Compound, Symmetry, System, Theory, Remark, Result
hexagonal MoP, P6̄m2, "vacancy-mediated migration of Al, on P's site, paired with a vacancy of P", HSE06 on r²SCAN geometries, not checked against measurements; a hybrid on so coarse a k-mesh is unreliable in a metal; activation energies built on it missed their lab check, "in-plane migration barrier, (001) plane 1.99 eV"
the gas-phase dissociative ionization e⁻ + Ge(SiMe3)Cl3 → GeCl3⁺ + SiMe3 + 2 e⁻, -, -, PBE0-D3(BJ)//ωB97X-D3(BJ), not checked against measurements, 0 K thermochemical threshold energy 11.85 eV
Li2AuSn2, I41/amd, r2SCAN structure, DFT (PBEsol), -, "product of bulk resistivity and electron mean free path for current along a, with constant mean free path 16.8 ×10⁻¹⁶ Ω m²; resistivity–mean free path product for transport along c, constant-λ approximation 23.9 ×10⁻¹⁶ Ω m²; ρ·λ (constant-MFP model, with ρ taken as 3/Tr σ) 18.6 ×10⁻¹⁶ Ω m²"
single H substituting for one O in amorphous In–Zn oxide of composition In:Zn = 5:1, -, mean over sites, HSE06 + transition-state theory with r²SCAN prefactors, a learned potential made the glass; not checked against measurements; in r2SCAN it would probably ionise first at some sites, "log10 of the rate in Hz at 100 °C for the lowest-barrier hop that takes H off a metal and into a hydroxyl, charge +1 -1.3; log10 of the rate in Hz at 250 °C for the lowest-barrier hop that takes H off a metal and into a hydroxyl, charge +1 2.8; log10 of the rate in Hz at 400 °C for the lowest-barrier hop that takes H off a metal and into a hydroxyl, charge +1 5.1"